{"compound": "ZrAl", "space_group": "Cmcm", "system": "Al on Zr's site paired with one Zr vacancy", "method": "PBEsol + transition-state theory with r2SCAN vibrations", "remark": "the same calculation in r2SCAN missed its lab check on diffusion in compounds; its lowest form is Al vacancy plus 2 × Al on Zr's site", "lg D of the migrating defect in the [001] direction (c axis), D in cm² s⁻¹, 300 °C": -17.4}
{"compound": "AlMe2Cl adsorbed on fluorinated MgO(111), with 13.1 bridging F per nm²", "system": "molecular adsorption, coverage 1.09 nm⁻²", "method": "r2SCAN+rVV10", "remark": "not checked against measurements", "adsorption energy relative to half a free dimethylaluminum chloride molecule, [AlMe2Cl]2 [eV]": 0.24}
{"compound": "first intermediate in the aqueous cleavage of the Si-O bond of Si(OH)2-O in the ring Si(OH)2O(SiH2O)2 (a cluster model of strained SiO2) by water (helped by H3PO4)", "system": "3 further explicit waters, etchant at 1 mol/L, associative path; at this point: adduct", "method": "B3LYP-D4/C-PCM", "Si-O bond distance (bond to the leaving group) [Å]": 1.660}
{"compound": "the reaction H2* → 2 H* on Ru(0001) precovered with 5.9 C2H5 per nm²", "system": "1.02 nm² cell", "method": "rev-vdW-DF2", "remark": "this method missed its lab check on clean surfaces' barriers; a stray imaginary mode, so a lower structure may lie near; an adsorbed state may be short-lived; getting through the layer probably has a higher barrier; no saddle, as the path falls straight to the products; the top lies below the separated reactants or products", "proposed-path barrier height above the adsorbed initial state [eV]": -0.04}
{"compound": "gaseous iPr", "system": "name: isopropyl radical", "method": "CCSD(T)//ωB97X-D3(BJ)", "adiabatic ionization energy (AIE) [eV]": 7.41}
{"compound": "hydroxyl-covered monoclinic ZrO2(-111) with a bridging OH density of 4.5 × 10¹⁴ cm⁻²", "system": "Ru atom (bonded to 4 O, and to 2 O of the surface) of intact adsorbed RuO4, θ = 0.75 nm⁻²", "method": "r2SCAN ΔSCF on r2SCAN+rVV10 geometries", "remark": "its lab check passed, but had no case like this; its calibration, in a metal, may not carry over; a bond of the surface opens; less sure, as electrons probably drifted into a level that the hole pulls down; functionals disagree widely; less sure for a transition metal in a compound", "EB(Ru 3d5/2) (adsorbate-free surface E_vac = 0, calibrated to one experimental line) [eV]": 291.98}
{"compound": "amorphous-phase InGaZnO4", "system": "O atom (of a hydroxyl; neighbours Ga at 1.96 Å (which has 5 O), Zn at 2.12 Å (4 O), In at 2.40 Å (5 O); H at 0.996 Å; 1.0 Å from the defect) at interstitial H (charge +1; as a hydroxyl; nearest metals Ga at 2.5 Å, Zn at 2.6 Å, Zn at 2.7 Å, In at 2.7 Å and Zn at 3.1 Å), 1 eV broadening applied, energy calibrant: measured ZnO peak", "method": "r2SCAN with half a core hole", "remark": "such values missed their lab check; a learned potential made the glass", "rising-edge energy at 0.25 Mb in the O K-edge absorption spectrum [eV]": 533.10, "O K-edge absorption centroid position in the 528–548 eV window [eV]": 540.19, "X-ray absorption peak energy Ep (O K edge, 1st of 3 peaks) [eV]": 536.3, "O K-edge absorption peak energy (2nd of 3 peaks) [eV]": 540.6, "O K-edge XAS peak energy E_peak (3rd of 3) [eV]": 546.9}
{"compound": "reaction Ni(iPr-dad)2* → Ni(iPr-dad)* + iPr-dad* on Ni/Si-terminated NiSi(111)", "system": "iPr-dad: 1,4-diisopropyl-1,4-diazabutadiene", "method": "harmonic transition-state theory on r2SCAN+rVV10//rev-vdW-DF2", "remark": "the same calculation in rev-vdW-DF2 missed its lab check on barriers; the surface itself rearranges; the path may rise further; only an estimate, as no saddle converged", "lg(k_rev/s⁻¹) at 300 °C, site-normalised, unit coverages": -32.7}